{"formula": "bare Pnma-NiSi(010) (shortest cell edge along b)", "case": "C atom (bonded to 3 H and C; one of 4 alike) of intact adsorbed Hf(NEtMe)4, adsorption density 0.44 nm⁻²", "xc": "r2SCAN ΔSCF on r2SCAN+rVV10 geometries", "remark": "not checked against measurements; the thin slab distorts; the surface is metastable, as it has a lower form", "initial-state part of the C 1s shift (relative to C bonded to 3 H and C in gaseous Hf(NEtMe)4, after adding the adsorbate-free surface's work function) [eV]": 1.73}
{"formula": "bare Cu2O(111)", "case": "C atom (in CH3; bonded to 3 H, and to O of the surface) of reacted GaMe3 (split into C2H6Ga (on O) and CH3O (with O from the slab, with no bond to the surface)), coverage 0.81 per nm²", "xc": "r2SCAN ΔSCF on r2SCAN+rVV10 geometries", "remark": "not checked against measurements; another termination may be more stable; the surface is metastable, as it has a lower form; includes a rearrangement of the slab; other products may be lower", "initial-state term of the C 1s core-level shift versus C with 3 H and Ga neighbours in GaMe3 vapour [eV]": 2.57}